Computed values

Mg₃SiB₂O₁₂C₂ (R3̄, No. 148) by r2SCAN → enthalpy of formation -2.49 eV atom⁻¹
IrTa₉Sb₂ (P3̄, No. 147) by r²SCAN+rVV10 → net magnetic moment μ 0.00 μB per atom
RuAs₄ (C2/c, No. 15), wavelength: 980, thickness: 1000, diameter: 20, bias: 1, gap: HSE06, bands: hse06 by AMSET (on HSE06's bands) → electron mobility in the photodiode 473.5 cm²/(V s), mobility μp of holes in the photodiode material 593.5 cm²/(V s)
Rh₅Al₃Mn₂Be₂Se₁₆ (P2, No. 3) by HSE06 → calculated energy band gap 1.34 eV
(101̄0)-oriented Be₃BaO₄ surface (P6̄2c, No. 190) by r2SCAN → γ_surf 1.19 J/m²
BiO₂ (C2/c, No. 15), temperature: 300 by Boltzmann equation in PET-MAD, on a structure that the potential relaxed and DFT didn't → relative weight of the Wigner coherence term in κ_lat at 300 K (BTE with an ML interatomic potential) 5.93 %, 4-phonon scattering normalised by total scattering for heat-transporting modes at 300 K (phonon Boltzmann equation, MLFF) 7.6 %, phonon mean free path at which the normalized cumulative κL reaches 0.5 (BTE with an MLFF, T = 300 K) 17.1 nm, a-axis lattice thermal conductivity at 300 K (BTE, machine-learned potential) 5.03 W/(m·K), BTE-calculated LTC along the b axis at 300 K using a machine-learning force field (MLFF) 4.09 W/(m·K), lattice thermal conductivity κL in the c direction at 300 K from the phonon BTE with a machine learning interatomic potential 5.25 W/(m·K)
(101̄4)-oriented Al₃Ga₂ surface (R3̄m, No. 166) by r2SCAN → work function 4.18 eV
ZrTiO4 (Pc), (111) surface by r²SCAN+rVV10 (remark: may be polar) → γ_surf 1.65 J/m²